Formula & Space group & System & Method & Remark & Highest zone-center phonon frequency [cm-1] \\
\hline
CoAuTe$_2$ & P6$_3$/mmc & - & hybrid DFT (HSE06) & without LO-TO splitting & 285 \\
Cs6OS2 & P-3m1 & - & r2SCAN+D3(BJ) & without LO-TO splitting & 248 \\
TaPdCu4 & F-43m & - & PET-OMat-S (machine-learned potential) & without LO-TO splitting & 373 \\
NiZr$_3$N & Cmcm & - & DFT (PBEsol) & without LO-TO splitting & 507 \\
Bi$_2$Ca$_2$Sr$_3$O$_2$ & P$\bar{4}$m2 & - & DFT (PBEsol) & without LO-TO splitting & 395 \\
Ba2Ta2O7 & Imma & - & r2SCAN+D3(BJ)-ATM & without LO-TO splitting & 853 \\
NaK$_3$Se$_4$O$_{10}$ & Pm & - & DFT (PBEsol) & without LO-TO splitting & 862 \\
Ga$_2$MgGeN$_4$ & I$\bar{4}$2m & -1% uniaxial strain along [001] & PET-OMat-S (machine-learned potential) & without LO-TO splitting & 683 \\
Pb5SnSe3Te3 & P3m1 & - & DFT (r2SCAN) & without LO-TO splitting & 141 \\
monoclinic silver(I) carbonate & - & at 10 GPa & DFT (r2SCAN) & without LO-TO splitting & 1573 \\
Sr2PtAl & R3m & -2% uniaxial strain along [11-20] & DFT (r2SCAN) & without LO-TO splitting & 304 \\
NiYAs & P6$_3$/mmc & - & DFT (PBEsol) & without LO-TO splitting & 282 \\
Zn$_2$AgZr$_3$ & P4/mmm & +1.6% biaxial strain in the (001) plane, other dimensions held & DFT (r2SCAN) & without LO-TO splitting & 173 \\
Al$_3$AsSb$_2$ & P$\bar{3}$m1 & - & DFT (PBEsol) & without LO-TO splitting & 281 \\
CaMg$_2$BN$_3$ & P6$_3$/mmc & -0.5% biaxial strain in the (0001) plane & DFT (r2SCAN) & without LO-TO splitting & 1793 \\
CaNiSi2 & P63/mmc & - & MACE-MPA-0 (machine-learned potential) & without LO-TO splitting & 326 \\
YLiI$_4$ & C2/m & - & PET-MAD-S 1.6+D3(BJ) (machine-learned potential) & without LO-TO splitting & 246 \\
Hf$_3$S$_4$Te$_2$ & C2/m & -2% biaxial strain in the (100) plane & r2SCAN+D3(BJ) & without LO-TO splitting & 331 \\
Sc2SnS4 & R-3m & on the lattice of Sc2GeS4 & r2SCAN+D3(BJ) & without LO-TO splitting & 381 \\
Al$_6$N$_5$P & P31m & +2.4% biaxial strain in the (0001) plane & DFT (r2SCAN) & without LO-TO splitting & 696 \\
In$_5$P$_4$Sb & I$\bar{4}$m2 & -1% biaxial strain in the (001) plane & GFN1-xTB (tight binding) & without LO-TO splitting & 351 \\
InGaAl3Sb5 & Imm2 & - & PET-OMat-S (machine-learned potential) & without LO-TO splitting & 321 \\
TlHPbF$_6$ & P1 & - & DFT (PBEsol) & without LO-TO splitting & 1556 \\
Al$_2$CuPt$_3$ & P3m1 & +1.2% biaxial strain in the (0001) plane & DFT (PBEsol) & without LO-TO splitting & 392 \\
NbTaP$_2$ & Pmm2 & -0.75% biaxial strain in the (010) plane & PET-OMat-S (machine-learned potential) & without LO-TO splitting & 391 \\
AlY$_3$C & Pm$\bar{3}$m & - & SevenNet-l3i5 (machine-learned potential) & without LO-TO splitting & 347 \\
epsilon-SnAg$_3$ & - & -2% biaxial strain in the (001) plane & DFT (PBEsol) & without LO-TO splitting & 174 \\
TaLaN$_2$O & Pmc2$_1$ & - & PET-OMat-S (machine-learned potential) & without LO-TO splitting & 901 \\
InScRbCsO$_4$ & P2/m & on the lattice of CsRbTlInO4 & DFT (PBEsol) & without LO-TO splitting & 454 \\
Zn$_7$S$_3$Te$_4$ & Imm2 & +3% shear strain between [001] and [100] & hybrid DFT (HSE06) & without LO-TO splitting & 320 \\
Cd3HgMn2Te6 & P3m1 & - & hybrid DFT (HSE06) & not the ground state; without LO-TO splitting & 198 \\
AlZr$_6$C & R$\bar{3}$ & - & MACE-MPA-0 (machine-learned potential) & without LO-TO splitting & 465 \\